First-principles data

Compound & System & Method & Remark & (+2/0) charge transition level above the VBM of amorphous ZrO2 [eV] \\
\hline
O-deficient site (V_O) with added S close to the a-ZrO2/a-Al2O3 interface & 0.1 Å into the amorphous Al2O3 from interface 1 & r²SCAN & one site in one model; the same calculation in HSE06 missed its lab check & 1.42 \\